Simulation summary

the reaction MoH2Cp2(g) + 20 N2O(g) → Mo(s) + 10 CO2(g) + 6 H2(g) + 20 N2(g) was studied in CCSD(T) with measured sublimation enthalpies, where its ΔHr at 298 K equals -61.31 eV. Within CCSD(T) with measured sublimation enthalpies, the reaction Ru(CH2CHCH2)2(cod)(g) + 28 N2O(g) → Ru(s) + 14 CO2(g) + 11 H2(g) + 28 N2(g) (cod: 1,5-cyclooctadiene) is found to have a ΔHr at 298 K of -83.94 eV.